First-principles data

Calculations on Mo2 N3 Ta1 (space group R32) with PBEsol yield a bulk elastic modulus of 371 GPa.